crystal	case	theory	EA [eV]
CdI2	atomically thin sheet	GGA-PBEsol	3.9
Bi2GaSbTe6	atomically thin sheet	PW91	4.8